{"compound": "In2GaP3", "space_group": "P3m1", "method": "PBE+D3", "formation energy [eV/atom]": -0.32}
{"compound": "AsSbSeTe2", "space_group": "R3m", "method": "PBE", "remark": "doubtful: it includes the strain energy of another functional's geometry", "formation energy [eV/atom]": -0.10}
{"compound": "Sc3AlO6", "space_group": "Cm", "method": "MACE-MPA-0+D3(BJ) (machine-learned potential)", "formation energy [eV/atom]": -3.54}
{"compound": "MgAg4Sn", "space_group": "F-43m", "method": "MACE-MPA-0 (machine-learned potential)", "formation energy [eV/atom]": -0.04}
{"compound": "MnBiSbTe4", "system": "nanosheet", "method": "PBE", "formation energy [eV/atom]": -0.14}
{"compound": "platinum(IV) selenide", "space_group": "P6_3/mmc", "method": "r2SCAN+rVV10", "remark": "doubtful: it includes the strain energy of another functional's geometry", "formation energy [eV/atom]": 0.01}
{"compound": "Sc6SnB2Sb", "space_group": "P4/mmm", "method": "PBE", "remark": "doubtful: it includes the strain energy of another functional's geometry", "formation energy [eV/atom]": -0.66}
{"compound": "AlBNSb", "space_group": "P3m1", "method": "rVV10", "remark": "doubtful: it includes the strain energy of another functional's geometry", "formation energy [eV/atom]": 0.29}
{"compound": "BeV2Zn3", "space_group": "P6_3/mmc", "method": "PBE", "formation energy [eV/atom]": 0.02}
{"compound": "Ga4Se3S", "space_group": "P3m1", "method": "PBE+D3(BJ)", "formation energy [eV/atom]": -0.59}
{"compound": "B2 AlRu", "space_group": "Pm-3m", "experiment": "formation enthalpy -120 kJ/mol", "method": "PBEsol", "formation energy [eV/atom]": -0.62}
{"compound": "Nd3Mn2Ga5Sn4", "space_group": "Immm", "method": "PBE", "formation energy [eV/atom]": -0.36}
{"compound": "Sr2PbSnF8", "space_group": "P4mm", "method": "PBE+D3(BJ)", "formation energy [eV/atom]": -3.08}
{"compound": "In7CCl12", "space_group": "R-3", "method": "PET-MAD-S 1.6 (machine-learned potential)", "formation energy [eV/atom]": -0.88}
{"compound": "nickel monogermanide", "space_group": "P2_13", "method": "PET-OMat-S (machine-learned potential)", "formation energy [eV/atom]": -0.17}
{"compound": "Li2TaNbO6", "space_group": "C2/m", "method": "PBE", "remark": "doubtful: it includes the strain energy of another functional's geometry", "formation energy [eV/atom]": -2.61}
{"compound": "Mg2CdWTe6", "space_group": "I4/m", "method": "PBEsol", "formation energy [eV/atom]": 0.06}
{"compound": "Cs2AuBr4", "space_group": "I4/mmm", "method": "PBE", "remark": "doubtful: it includes the strain energy of another functional's geometry", "formation energy [eV/atom]": -1.18}
{"compound": "CoCu", "space_group": "Cmmm", "method": "PBEsol", "formation energy [eV/atom]": 0.14}
{"compound": "Mo3WS8", "space_group": "Imm2", "method": "LDA", "remark": "doubtful: it includes the strain energy of another functional's geometry", "formation energy [eV/atom]": -1.07}
{"compound": "CdPbSeTe", "space_group": "Pmm2", "method": "PBE+D3(BJ)", "formation energy [eV/atom]": -0.28}
{"compound": "Pt5CoSi2Ge", "space_group": "Pm", "method": "r2SCAN", "remark": "doubtful: it includes the strain energy of another functional's geometry", "formation energy [eV/atom]": -0.51}
{"compound": "Ti2Pt3SSe9", "space_group": "P3m1", "method": "rVV10", "remark": "doubtful: it includes the strain energy of another functional's geometry", "formation energy [eV/atom]": -0.62}
{"compound": "SnSiWO6", "space_group": "R3", "method": "LDA", "remark": "doubtful: it includes the strain energy of another functional's geometry", "formation energy [eV/atom]": -2.27}